First-principles data

Calculations on tetragonal Zr₈NiPtAlGa (P4) (superlattice with 2/2 periodicity) with HSE06 yield a density of states within about 0.4 eV of the Fermi energy of 0.933 states/eV per atom.
Calculations on Mg2C3 (C2/m) with r2SCAN yield a calculated VBM–CBM gap of 1.86 eV.
With PBEsol, we obtain for tetragonal CrRu₅ (P4/mmm) a density of states within about 0.4 eV of the Fermi energy of 1.163 states/eV per atom.
With HSE06+D3(BJ), we obtain for Zr4TeSSe6 (Pm) a calculated VBM–CBM gap of 0.36 eV.
Calculations on rhombohedral AlSbGa₂Se₄Te₂ (R3m) (superlattice with 2/2 periodicity) with HSE06+D3 yield a D_calc of 5.351 g/cc, a mean NN distance of 2.568 angstrom, a lattice parameter along the a axis of 3.912 angstrom, a c lattice constant of 120.7 angstrom, an average distance d_avg from Al to the 6 nearest atoms of 2.679 angstrom and an average distance d_avg from Sb to the 6 nearest atoms of 2.894 angstrom.
Calculations on orthorhombic MnFe₃Co₃Pt (Pmm2) (superlattice with 1/1 periodicity) with PBEsol+DMFT yield a largest lasting magnetic moment of any d shell in the paramagnetic regime of 2.815 μ_B and a maximum equal-time d-shell moment of 3.194 μ_B.
Calculations on AuAl (P21/m) with LDA yield a density of states within about 0.4 eV of the Fermi energy of 0.233 states/eV per atom.
Calculations on Ba2OTe (P4/nmm) with PBEsol yield a m_e* of 0.36 m₀.
With r2SCAN, we obtain for hexagonal ZrMnGaC (P6̄m2) a density of states within about 0.4 eV of the Fermi energy of 0.505 states/eV per atom, a spin polarization ratio near the Fermi energy of 21.45 % and a largest atomic spin magnetic moment of 2.848 μ_B.
Calculations on trigonal Ru₃As₂ (P3̄m1) with HSE06 yield a density of states within about 0.4 eV of the Fermi energy of 0.409 states/eV per atom.
Calculations on monoclinic SrCaCo₄Ga₄ (P2/c) (superlattice with 2/2 periodicity) with r2SCAN+rVV10 yield a cell volume per atom of 17.3 Å³ per atom.
Calculations on In2AsP (P4/mmm) (1 + 1 superlattice) with MACE-MPA-0 (machine-learned potential) yield a ΔH_f of -0.01 eV atom⁻¹.
Calculations on Hg4SrBi2 (R-3m) with PET-OMAD-S (machine-learned potential) yield a cell volume per atom of 28.7 Å³ per atom.
With LDA, we obtain for AuAlZn (P4/nmm) (1 + 1 superlattice) a density of states within about 0.4 eV of the Fermi energy of 0.341 states/eV per atom.
Calculations on orthorhombic ZnHg₂TeSe₂ (Cmc2₁) with PBEsol yield a calculated VBM–CBM gap of 0.00 eV.
With r2SCAN+rVV10, we obtain for cubic Ti₃Pb (Pm3̄n) a spin polarization ratio near the Fermi energy of -1.96 % and a largest atomic spin magnetic moment of 0.914 μ_B.